DFT results

We ran r2SCAN-D4//ωB97X-D3(BJ) on the formation of WH(CH₃O)(CO)₅ from W(CO)₅ and CH₃OH by gas-phase oxidative addition (remark: the same calculation in ωB97M-V missed its lab check on activation energies) and found that its activation enthalpy at 298 K (from separated reactants, singlet path) is 62.2 kJ/mol.

When (2,4-dimethylpentadienyl)(ethylcyclopentadienyl)ruthenium adsorbed on a full inhibitor layer of acetic acid (bound by AcOH + OH* → C2H3O2* + H2O; 3.4 per nm²), less one molecule per cell, on amorphous SiO2 with 4.1 OH per nm² (1.45 nm² cell) is calculated with transition-state theory on HSE06-D3(BJ)//r2SCAN+rVV10 (remark: not checked against measurements; one patch of a glass that a learned potential made; the slab has a lower form; with estimated vibrations), the Arrhenius activation energy of molecular desorption (250 °C) is 0.75 eV, the log10 of the rate constant of molecular desorption in s⁻¹ (150 °C) is 10.0, the log10 of the rate constant of molecular desorption in s⁻¹ (250 °C) is 11.7 and the log10 of the rate constant of molecular desorption in s⁻¹ (350 °C) is 12.8.

We ran transition-state theory on HSE06-D3(BJ)//r2SCAN+rVV10 on Si2H6 adsorbed on Si0.5Ge0.5(100)-(2×1), with one H on each dimer atom (1.22 nm² cell) (remark: not checked against measurements; one random arrangement of the alloy) and found that its log10 of the rate constant of molecular desorption in s⁻¹ (150 °C) is 10.3, its log10 of the rate constant of molecular desorption in s⁻¹ (250 °C) is 11.3, its log10 of the rate constant of molecular desorption in s⁻¹ (350 °C) is 12.0 and its log10 of the rate constant of molecular desorption in s⁻¹ (450 °C) is 12.4.

We ran PBEsol + Landauer transport on tantalum replacing molybdenum at a (112)[11̄0] symmetrical tilt boundary in C11b MoSi₂ (4.89 solute atoms per nm²) (remark: the same calculation in r2SCAN missed its lab check on pure metals' clean boundaries; may not be converged; sensitive to the cell, as the crystal has few channels) and found that its specific resistance added to the clean boundary's is 29.2 fΩ m², its specific resistance is 42.9 fΩ m², its mean electron reflection probability is 86.1 % and its Landauer conductance per area is 0.02006 ×10¹⁵ S/m².

When CH₂CHC/θ-CuAl₂(001) (Al-terminated) is calculated with rev-vdW-DF2, the shortest bond from adsorbate C to surface Al is 2.00 Å, the longest C-C bond length within the adsorbate is 1.47 Å and the longest C-H bond length within the adsorbate is 1.11 Å.

When NH2 adsorbed on Ru(0001) precovered with 1.3 dmpd per nm² (1.59 nm² cell, dmpd: 2,4-dimethylpentadienyl) is calculated with rev-vdW-DF2, the shortest bond from adsorbate N to surface Ru is 2.11 Å and the N-H bond length within the adsorbate is 1.02 Å.

When a polar o-phase (Pca21) HfO₂ (101) film with 8 layers of metal ions and vacuum on both sides (polar axis c, with 3 H2O taken up on each face per 36 Å² cell) is calculated with r2SCAN+rVV10 (remark: not checked against measurements; it may have no barrier to the lower form; only metastable), the polar displacement in the film's middle as a share of the bulk's (along the bulk's direction) is 58 %, the polar displacement of the cations relative to the anions in the film's middle (in-plane magnitude) is 0.172 Å and the polar displacement of the cations relative to the anions in the film's middle (toward the positive face) is 0.067 Å.

When the reaction 8 Al(CH3CH(CH2)CH3)3(g) + RuCl2(CO)3(g) → RuAl6(s) + 2 AlCl(g) + 12 CH3CH(CH3)CH3(g) + 12 CH3C(CH2)CH3(g) + 3 CO(g) is calculated with RPBE//rev-vdW-DF2 (remark: this method missed its lab check, putting depositions too far uphill), the electronic reaction energy is -4.16 eV, the reaction free energy with each gas at 1 bar (200 °C) is -19.26 eV, the reaction free energy with each gas at 1 bar (300 °C) is -22.21 eV and the reaction free energy with each gas at 1 bar (400 °C) is -25.11 eV.

We ran HSE06 on r2SCAN geometries on a Ga atom (bonded to 4 O; 3.55 Å from the defect) at an O vacancy holding one H (charge +1; as H on metal; the missing O was bonded to 2 Ga and 1 Zn; nearest metals Ga at 1.8 Å, Zn at 1.9 Å, Ga at 2.6 Å, Ga at 2.7 Å and Ga at 3.7 Å) in In-Ga-Zn oxide (amorphous, 2:1:1 metal atomic ratio) (remark: such values missed their lab check; a learned potential made the glass) and found that its quadrupole coupling C_Q of ⁷¹Ga is 19.2 MHz.

When one CO2 molecule in porous OSG (SiCOH) with CH3/Si = 2/3 (Si₂₇C₁₈O₄₅H₅₄ cell) is calculated with transition-state theory on r2SCAN on r2SCAN+rVV10 geometries (remark: not checked against measurements; the glass is a bond-switching model; may hold only below about 10^5 Pa; uncertain by an order of magnitude or more; a real film may be far more permeable; in some cells the gas only turns or shifts at the saddle, or the top is approximate, as no saddle converged, or a lower path may be missing, or one of the path's saddles is unconfirmed, so the barrier may be too low), the log10 of the permeability in mol/(m s Pa) (dilute gas, 25 °C, median over 5 cells) is -13.7.

When an isolated neutral N–Ag atom pair (lowest electronic state found) is calculated with scalar-relativistic r2SCAN, the highest occupied orbital energy (1.6 Å apart) is -5.62 eV, the highest occupied orbital energy (1.8 Å apart) is -5.57 eV and the highest occupied orbital energy (2 Å apart) is -5.50 eV.

We ran HSE06 ΔSCF on r2SCAN+rVV10 geometries on a C atom (bonded to 3 H and Al, and to Al of the surface; one of 2 alike) of intact adsorbed AlMe2(OiPr) on bare (0001) surface of α-Al₂O₃ (coverage 0.73 per nm²) (remark: not checked against measurements; at best metastable, as a reacted form is lower) and found that its core-level C 1s binding-energy shift (relative to C bonded to 3 H and Al in gaseous AlMe2(OiPr)) is -0.04 eV.

When an O atom (neighbours Ga at 1.82 Å (which has 4 O), Zn at 1.94 Å (4 O), Zn at 2.00 Å (4 O), Zn at 2.27 Å (4 O); 2.47 Å from the defect) at interstitial H (charge 0; as H on metal; nearest metals Zn at 1.8 Å, Zn at 1.8 Å, Zn at 2.5 Å, Zn at 2.6 Å and Ga at 2.8 Å) in low-density a-InGaZnO₄ (ρ = 5.53 g/cm³) is calculated with HSE06 on r2SCAN geometries (remark: a learned potential made the glass; the structure isn't a minimum in HSE06; this form is never the stable one in HSE06), the isotropic ¹⁷O hyperfine coupling is -31.4 MHz, the principal ¹⁷O hyperfine value (smallest in size) is -11.9 MHz, the principal ¹⁷O hyperfine value (middle in size) is -12.0 MHz and the principal ¹⁷O hyperfine value (largest in size) is -70.3 MHz.

We ran DD-RSH-CAM on a Pᵢ center in GeAsSe (Pnna) (remark: a lower state may be missing; a further charge may be stable; this method missed its lab check) and found that its lowest stable charge is -1 e.

We ran B2GP-PLYP-D3(BJ)//ωB97X-D3(BJ) on the PO₂⁺ + I + 2e⁻ channel in electron ionization of gaseous PO₂I (remark: not checked against measurements) and found that its thermochemical threshold energy at 0 K is 12.88 eV.

We ran r2SCAN molecular dynamics on the recoil ejection of SiF from the surface of β-Si3N4(0001) with 6.0 F and 6.0 NH per nm² (kick 25° from the outward normal at a random open azimuth to the group SiF as a whole, which has 3 Si-N bonds to the surface and whose Si lies 1.28 Å below the highest atom, 1.50 nm² cell at 0 K, one trajectory after a recoil of 21.89 eV) and found that its force pulling the SiF back (at 69.57 fs) is 1.97 eV/Å, its force pulling the SiF back (at 92.06 fs) is 1.75 eV/Å and its force pulling the SiF back (at 125.03 fs) is 0.17 eV/Å.

We ran r2SCAN ΔSCF on r2SCAN+rVV10 geometries on a Cl atom (bonded to 3 Cu of the surface) of reacted SiCl4 (split into Cl3Si (on Cu) and Cl (on Cu)) on bare Cu(111) (coverage 1.14 per nm²) (remark: its lab check passed, but had no case like this; other products may be lower) and found that its core-level Cl 2p3/2 binding energy (from the Fermi level, calibrated to one measured line) is 198.32 eV.

When *CH₃NCH₂ + *O → *CH₃NCH + *OH on W(110) is calculated with RPBE//rev-vdW-DF2 (remark: not checked against measurements), the reaction energy (each species adsorbed separately) is 0.62 eV.

We ran DFT (r2SCAN) on Ga on Ge's site in rutile GeO2 (P42/mnm) (charge -1) (remark: such values missed their lab check) and found that its initial-state O 1s binding-energy shift from the perfect crystal (mean over 4 atoms 1.9 Å from the defect's centre) is -0.85 eV, its initial-state O 1s binding-energy shift from the perfect crystal (mean over 2 atoms 2.0 Å from the defect's centre) is -0.72 eV, its initial-state Ge 2p binding-energy shift from the perfect crystal (mean over 2 atoms 2.9 Å from the defect's centre) is -0.47 eV, its initial-state O 1s binding-energy shift from the perfect crystal (mean over 4 atoms 3.3 Å from the defect's centre) is -0.28 eV and its initial-state Ge 2p binding-energy shift from the perfect crystal (mean over 3 atoms 3.4 Å from the defect's centre) is -0.34 eV.

We ran r2SCAN + Boltzmann transport with a constant mean free path on TaPt₃ (P2₁/m) (r2SCAN structure, axes a < b < c) (remark: this method missed its lab check; so anisotropic that a polycrystal's value can lie far from the mean) and found that its apparent carrier density from the size of the mean Hall coefficient at 295 K is 1.23 ×10²² cm⁻³ and its Hall mobility at 295 K per nm of mean free path is 1.82 cm²/(V s).

When the reaction CBr4(g) → CBr3* + Br* (dissociative adsorption; CBr3 goes to the As atom and Br to the Ga atom) at two bonded surface atoms (bare Ga and bare As) on clean (110) surface of GaAs (1.35 nm² cell) is calculated with r2SCAN+rVV10, the zero-point correction to the adsorption energy before reaction is 0.01 eV and the zero-point correction to the reaction energy (from the separated reactants to the product) is 0.01 eV.

When SiGe:Sb (F-43m, N_Sb = 2.2×10²⁰ cm⁻³, 0.926% of Ge sites) (ordered alloy, periodic array of neutral dopants, at the undoped r2SCAN lattice) is calculated with DFT (r2SCAN) (remark: not checked against measurements), the change from spin-orbit coupling in the Fermi level's depth in the band (undoped host with as many electrons in rigid bands) is 0.001 eV.

When oxygen vacancy in amorphous In–Ga–O (In:Ga = 1:2) (180-atom sample no. 7, Fermi level at the conduction band minimum, against ½O2) is calculated with DFT (r2SCAN) (remark: a learned potential made the glass; not checked against measurements), the lowest formation energy plus long-range migration barrier (charge +2) is 3.85 eV.

When LiIr (P6̄m2) ((10-11) top surface, current along [-12-10], single crystal with fully diffuse surfaces) is calculated with r2SCAN + a Boltzmann size-effect model (remark: not checked against measurements; its bulk resistivity comes from a calculation that missed its lab check), the thin-film resistivity at 295 K (5 nm thick) is 10.6 μΩ cm, the thin-film resistivity at 295 K (10 nm thick) is 8.70 μΩ cm and the thin-film resistivity at 295 K (20 nm thick) is 7.55 μΩ cm.